GGA-PBEsol predicts that a thin film exposing the (11$\bar{2}$0) face of KCuTe (potassium copper telluride) (about 11 Å thick (on the ordered crystal's own axes)) has an EA of 2.67 eV.

HSE06 gives a (010)-oriented surface of orthorhombic Ra$_{2}$PdO$_{3}$ (radium palladium oxide) (space group Immm, No. 71) (8.2 Å film) (remark: doubtful: this k-mesh is coarse for a metal) an EA of 1.93 eV.

HSE06 predicts that the trigonal In$_{4}$P$_{2}$AsSb(11$\bar{2}$0) surface (space group P3m1, No. 156) (6.4 Å film) has an EA of 3.99 eV.

HISS+SOC predicts that a (100)-oriented surface of monoclinic Ba$_{2}$Cu$_{2}$Cd$_{2}$S$_{5}$ (barium copper cadmium sulfide) (space group C2/m, No. 12) (13.2 Å film) has an EA of 2.05 eV.

GGA-PBEsol predicts that a (100)-oriented surface of tetragonal ScTiTaO$_{6}$ (scandium titanium tantalum oxide) (space group P4$_{2}$nm, No. 102) (7.1 Å film) has an EA of 5.10 eV.

EV93 predicts that a 2D sheet of trigonal BSe (space group P$\bar{3}$m1, No. 164) (2 layers) has an EA of 2.26 eV.

vdW-DF2 predicts that the orthorhombic AgBi$_{3}$O$_{4}$Br$_{2}$(110) surface (space group Amm2, No. 38) (7.8 Å film) has an EA of 3.60 eV.

GGA-PBEsol gives the orthorhombic MgZn$_{2}$Se$_{2}$Te(100) surface (space group Imm2, No. 44) (4.1 Å film) an EA of 3.22 eV.

r²SCAN predicts that a (11$\bar{2}$0)-oriented surface of rhombohedral LiLuTe$_{2}$ (lithium lutetium telluride) (space group R$\bar{3}$m, No. 166) (6.3 Å film) has an EA of 3.56 eV.

GGA-PBEsol predicts that a (001)-oriented surface of orthorhombic SrCa$_{2}$Te$_{3}$ (strontium calcium telluride) (space group Immm, No. 71) (13.6 Å film) has an EA of 3.18 eV.

EV93 predicts that a (010)-oriented surface of monoclinic SrSnS$_{2}$ (strontium tin sulfide) (space group P2$_{1}$/m, No. 11) (4.1 Å film) has an EA of 2.15 eV.

HSE06 gives a (110)-oriented surface of lautite (CuAsS) (space group Pnma, No. 62) (7.1 Å film) (remark: doubtful) an EA of 4.88 eV.